DFT results

formula & space group & case & method & remark & result \\
\hline
cubic Sc2O3 & Ia-3 & F on O's site next to Mg on Sc's site, charge 0, on the Sc site with 6 O at 2.12 Å, atom: F with 3 Sc at 2.17 to 2.28 Å, 1 Mg at 2.20 Å and 5 O at 2.68 to 2.76 Å, part of the defect & r2SCAN & - & Bader charge of F (ground state) -0.85 e \\
pristine monoclinic ZrO2(-111) & - & F atom (bonded to Xe, and to Zr of the surface) of intact adsorbed XeF2, coverage 0.75 per nm² & r²SCAN on r²SCAN+rVV10 geometries & at best metastable, as a reacted form is lower; less sure, as electrons probably drifted into a level that the hole pulls down & Bader charge of F (with the core hole, counting its charge) -0.02 e; adsorbate's gain of Bader electrons with the core hole (which overstates the charge transfer) 0.35 \\
F/AlN(0001) at θ = 0.75 F per surface Al & - & surface F atom (bonded to Al; 0.1 Å below the adsorbate-free surface's top heavy atom; one of 3 alike) beside intact adsorbed HBr, coverage 1.00 per nm² & r²SCAN on r²SCAN+rVV10 geometries & the slab has an unscreened polarization field; at best metastable, as a reacted form is lower; a bond of the surface opens & Bader charge of F (ground state) -0.85 e; Bader charge of F (with the core hole, counting its charge) -0.01 e; range of the initial-state F 1s shifts over the like atoms (highest less lowest) 0.50 eV \\
surface-fluorinated (-111)-oriented monoclinic HfO2 (fluorine areal density 18.3 nm⁻²) & - & surface F atom (bonded to 2 Hf; 3.0 Å below the adsorbate-free surface's top heavy atom) beside intact adsorbed ZrCp(NMe2)3, coverage 0.76 per nm² & r²SCAN on r²SCAN+rVV10 geometries & the surface is metastable, as it has a lower form; partly dissociated, with a bond stretched by over 18%; a bond of the surface opens & Bader charge of F (ground state) -0.75 e; Bader charge of F (with the core hole, counting its charge) -0.02 e \\
ZrN & Fm-3m, no. 225 & F substituting for N at the cation-centred (111) coherent twin boundary & r2SCAN & - & Bader charge of F (on the site nearest the fault plane) -0.92 e; distance from F to its nearest atom (on the site nearest the fault plane) 2.403 Å; Bader charge of F (far from the fault) -0.93 e; distance from F to its nearest atom (far from the fault) 2.478 Å; relaxation volume (far from the fault) 4.2 Å³ \\
bare Cu2O(111) & - & F atom (in C2F3O2; bonded to C; one of 3 alike) of reacted CF3COOH (split into C2F3O2 (on Cu) and H (on O)), coverage 0.81 per nm² & r²SCAN on r²SCAN+rVV10 geometries & another termination may be more stable; the surface is metastable, as it has a lower form; includes a rearrangement of the slab; other products may be lower; less sure, as electrons probably drifted into a level that the hole pulls down & Bader charge of F (with the core hole, counting its charge) 0.08 e; adsorbate's gain of Bader electrons with the core hole (which overstates the charge transfer) 0.15 \\
Si(100)-(2×1), with one NH2 and one H on each dimer, and every NH2 on the same side of the row & - & F atom (bonded to Cl; accepting an H bond from N; one of 3 alike) of intact adsorbed ClF3, coverage 0.85 per nm² & r²SCAN on r²SCAN+rVV10 geometries & at best metastable, as a reacted form is lower & Bader charge of F (ground state) -0.54 e; range of the initial-state F 1s shifts over the like atoms (highest less lowest) 0.30 eV \\
Re & P63/mmc, no. 194 & migration of the fluorine interstitial, at the highest saddle for diffusion in three dimensions, F next to 4 Re & r2SCAN & - & Bader charge of F -0.78 e; Bader volume of F 7.1 Å³ \\
bare (110) surface of rutile SnO2 & - & F atom (bonded to Sn of the surface) of reacted MoF6 (split into F5Mo (on O and Sn) and F (on Sn)), coverage 0.78 per nm² & r²SCAN on r²SCAN+rVV10 geometries & other products may be lower & Bader charge of F (ground state) -0.72 e; Bader charge of F (with the core hole, counting its charge) 0.02 e; adsorbate's gain of Bader electrons with the core hole (which overstates the charge transfer) 0.18 \\
Cu & Fm-3m, no. 225 & decohesion at a (100) layer of interstitial fluorine atoms, 3.92 F per nm² or 1 per 4 primitive cells of the plane, neutral cell, cut between atomic planes 1.79 Å apart, with F on the relaxed surface after cleaving & r2SCAN & - & Bader charge of F -0.74 e; shortest F-Cu distance 2.182 Å; height of F above the outermost host atom 1.22 Å \\
bare Ru(0001) & - & F atom (bonded to Ti, and to Ru of the surface; F-Ti 1.91 Å, F-surface Ru 2.13 Å) of intact adsorbed TiF4, coverage 0.99 per nm² & r²SCAN on r²SCAN+rVV10 geometries & - & Bader charge of F (ground state) -0.67 e; Bader charge of F (with the core hole, counting its charge) -0.03 e; adsorbate's gain of Bader electrons with the core hole (which overstates the charge transfer) 0.54 \\
hydroxylated wz-ZnO(0001) (5.6 μ-OH nm⁻²) & - & F atom (bonded to Mo; accepting an H bond from O; one of 5 alike) of intact adsorbed MoF6, coverage 0.92 per nm² & r²SCAN on r²SCAN+rVV10 geometries & the slab has an unscreened polarization field; partly dissociated, with a bond stretched by over 18%; a bond of the surface opens & Bader charge of F (ground state) -0.64 e; Bader charge of F (with the core hole, counting its charge) 0.02 e; adsorbate's gain of Bader electrons with the core hole (which overstates the charge transfer) 0.26; range of the initial-state F 1s shifts over the like atoms (highest less lowest) 0.24 eV \\
bare W(110) & - & F atom (in F3W; bonded to W, and to W of the surface; one of 2 alike) of the adsorbed product of the step WF4* → WF3* + F* (earlier: WF6 dissociates at its bond to F, then the fragment gives F to the face), coverage 0.88 per nm² & r²SCAN on r²SCAN+rVV10 geometries & the product may have lower forms & Bader charge of F (ground state) -0.69 e; Bader charge of F (with the core hole, counting its charge) -0.04 e; adsorbate's gain of Bader electrons with the core hole (which overstates the charge transfer) 0.72 \\
clean anatase TiO2(101) surface & - & F atom (bonded to Xe) of intact adsorbed XeF2, coverage 0.86 per nm² & r²SCAN on r²SCAN+rVV10 geometries & at best metastable, as a reacted form is lower & Bader charge of F (ground state) -0.56 e \\
m-ZrO2(010) with TiN(001) top and bottom electrodes and 5.5 additional O atoms per nm² & - & added F atom (bonded to 1 Ti at 2.05 Å and 1 Zr at 2.21 Å with an angle of 154°; 2.1 Å into the monoclinic ZrO2(010) from the electrode's outer plane) at interstitial F (2.1 Å into the monoclinic ZrO2(010) from the electrode's outer plane) in a stack & r2SCAN & one small model of the interface; includes a wider rearrangement of the stack & Bader charge of F (ground state) -0.78 e; gain of electrons on the atom with a core hole (in the bands within about 1 eV of the Fermi level) 0.00 \\
bare (0001)-oriented β-Si3N4 surface & - & F atom (in C2F3; bonded to C; F-C 1.31 Å) of reacted hexafluorobutadiene (split into C2F3 (on N and Si), C2F2 (on N and Si) and F (on Si)), coverage 0.67 per nm² & r²SCAN on r²SCAN+rVV10 geometries & the surface is metastable, as it has a lower form; other products may be lower; less sure, as electrons probably drifted into a level that the hole pulls down & Bader charge of F (with the core hole, counting its charge) 0.05 e; adsorbate's gain of Bader electrons with the core hole (which overstates the charge transfer) 0.59 \\
clean (110)-oriented In0.5Ga0.5As surface & - & F atom (bonded to Ga of the surface) of reacted SF6 (split into F3S (with no bond to the surface), F (on In), F (on As) and F (on Ga)), coverage 0.69 per nm² & r²SCAN on r²SCAN+rVV10 geometries & the alloy is an ordered stand-in; other products may be lower & Bader charge of F (ground state) -0.72 e; Bader charge of F (with the core hole, counting its charge) -0.03 e; adsorbate's gain of Bader electrons with the core hole (which overstates the charge transfer) 0.21 \\
clean (110)-oriented GaAs surface & - & F atom (bonded to Ga of the surface) of reacted F2 (split into F (on As) and F (on Ga)), coverage 0.74 per nm² & r²SCAN on r²SCAN+rVV10 geometries & other products may be lower & Bader charge of F (ground state) -0.74 e; Bader charge of F (with the core hole, counting its charge) 0.00 e; adsorbate's gain of Bader electrons with the core hole (which overstates the charge transfer) 0.25 \\
OH/H-terminated Ge(100)-(2×1) (one of each per dimer, all OH on the same side of the dimer row) & - & F atom (in F2N; bonded to N; one of 2 alike) of reacted NF3 (split into F2N (on Ge) and F (on Ge)), coverage 0.78 per nm² & r²SCAN on r²SCAN+rVV10 geometries & other products may be lower; less sure, as electrons probably drifted into a level that the hole pulls down & Bader charge of F (with the core hole, counting its charge) 0.14 e; adsorbate's gain of Bader electrons with the core hole (which overstates the charge transfer) 0.41 \\
H-terminated 4H-SiC(0001) (one H per surface Si) & - & F atom (bonded to Si of the surface; one of 2 alike) of reacted ClF3 (split into ClF (with no bond to the surface) and 2 × F (on Si)), coverage 1.02 per nm² & r²SCAN on r²SCAN+rVV10 geometries & other products may be lower & Bader charge of F (ground state) -0.85 e; Bader charge of F (with the core hole, counting its charge) -0.04 e; adsorbate's gain of Bader electrons with the core hole (which overstates the charge transfer) 0.12 \\
adsorbate-free Ta(110) & - & F atom (bonded to 3 Ta of the surface; one of 3 alike) of reacted ClF3 (split into Cl (on Ta) and 3 × F (on Ta)), coverage 0.81 per nm² & r²SCAN on r²SCAN+rVV10 geometries & other products may be lower & Bader charge of F (ground state) -0.78 e; Bader charge of F (with the core hole, counting its charge) -0.09 e; adsorbate's gain of Bader electrons with the core hole (which overstates the charge transfer) 0.35; range of the initial-state F 1s shifts over the like atoms (highest less lowest) 0.09 eV \\
ZrB2 & P6/mmm, no. 191 & migration of the fluorine interstitial, at the highest saddle for diffusion in three dimensions, F next to 2 B & r2SCAN & - & Bader charge of F -1.04 e; Bader volume of F 7.7 Å³ \\